Simulation summary

formula	space group	case	method	remark	result
amorphous SiO2 with a monoclinic HfO2(001) overlayer	-	Hf atom (bonded to 5 O at 1.98 to 2.26 Å and 1 Hf at 3.23 Å; 1.8 Å from the defect's centre; 1.6 Å into the monoclinic HfO2 from the interface) at an O vacancy (charge 0; 0.8 Å into the monoclinic HfO2 from the interface) in a stack	PBEsol ΔSCF on HSE06 geometries	atoms' shifts narrowly missed their lab check; one small model of the interface; the frozen core made Hf's shifts 21% too large in test molecules	Hf 4f XPS chemical shift from the mean line inside the monoclinic HfO2 layer of the defect-free stack -0.29 eV; Hf 4f binding energy shift due to initial-state effects, taking as reference the mean line inside the defect-free monoclinic HfO2 layer -0.17 eV; Hf 4f core-level shift due to final-state effects, taking as reference the mean line inside the defect-free monoclinic HfO2 layer -0.12 eV
HfO2 on Ge(001)	-	Hf atom (bonded to 7 O at 1.97 to 2.82 Å and 1 Cl at 3.03 Å; bonded to the added Cl; 2.0 Å into the amorphous HfO2 from the interface) at a Ge dangling bond (backed by three Ge) with added Cl (charge 0; 0.2 Å into the amorphous HfO2 from the interface) in a stack	PBEsol ΔSCF on HSE06 geometries	atoms' shifts narrowly missed their lab check; one small model of the interface; includes a wider rearrangement of the stack; the frozen core made Hf's shifts 21% too large in test molecules	XPS binding-energy shift of Hf 4f from the same atom's defect-free value 0.10 eV; contribution of initial-state effects to the hafnium 4f XPS shift compared with the same atom without the defect 0.13 eV; final-state contribution to the Hf 4f core-level shift relative to the same atom without the defect -0.03 eV
HfO2/SiO2 on strained Si0.75Ge0.25(001) lattice-matched in plane to Si	-	Hf atom (bonded to 6 O at 1.98 to 2.35 Å; 3.7 Å into the amorphous HfO2 from the SiO2/HfO2 interface nearest the channel's lower face) in a stack	r2SCAN ΔSCF on HSE06 geometries	atoms' shifts narrowly missed their lab check; one small model of the interface; the alloy is an ordered stand-in; a final state kept from drawing electrons into an empty level; the frozen core made Hf's shifts 21% too large in test molecules	Hf 4f binding energy shift relative to the average inside the amorphous HfO2 -0.23 eV
monoclinic HfO2	P21/c	Ba on Hf's site next to Ba on Hf's site, charge 0, on the O site with 3 Hf at 2.04 to 2.14 Å, atom: Hf with 8 O at 2.03 to 2.64 Å, 2.6 Å from the defect	r2SCAN ΔSCF	such values missed their lab check, which had only other elements; the frozen core may make Hf's shifts 10 to 20% too large	ΔEB(Hf 4f) relative to the perfect crystal -0.08 eV; initial-state term of ΔEB(Hf 4f) (defective minus perfect crystal) -0.07 eV; screening contribution to the Hf 4f binding-energy shift with respect to the pristine crystal -0.01 eV